Formula  Case  Theory  Remark  Result
O vacancy near the interface of an amorphous Al2O3 layer on a WSe2 monolayer  d = 2.5 Å from interface 2 into a-Al2O3, local coordination 3 × Al  HSE06+D3(BJ)  one site in one model; a metastable level; not converged with the cell's size; a lower structure may be missing; this method missed its lab check  transition level above valence band of monolayer WSe2 (+2/+1) 1.00 eV; transition level below conduction band of monolayer WSe2 (+2/+1) 0.75 eV; transition level above valence band of amorphous Al2O3 (+2/+1) 3.25 eV; transition level below conduction band of amorphous Al2O3 (+2/+1) 2.19 eV
interstitial O near the interface of amorphous HfO2 on monolayer WSe2  0.2 Å into the monolayer WSe2 from interface 1, bonded to 1 Hf + 1 Se at charge 0, bonded to 3 Hf at charge -2  HSE06+D3(BJ)  one site in one model; one charge is only metastable; the defect moves or rebonds away from this site; its depth differs with its charge; this method missed its lab check  transition level above valence band of monolayer WSe2 (0/-2) -0.03 eV; transition level below conduction band of monolayer WSe2 (0/-2) 1.78 eV; transition level above valence band of amorphous HfO2 (0/-2) 2.33 eV; transition level below conduction band of amorphous HfO2 (0/-2) 3.22 eV; transition level above valence band of monolayer WSe2 (-1/-2) -1.22 eV; transition level below conduction band of monolayer WSe2 (-1/-2) 2.97 eV